First-principles data

Within r²SCAN with HSE06's shift, amorphous Ge–Sb–S (17 at.% Ge, 33 at.% Sb and 50 at.% S) (remark: a learned potential made the glass; this method failed a lab check: Tauc gap, between like materials) is found to have a calculated E$_g$ (Tauc) of 0.973 eV.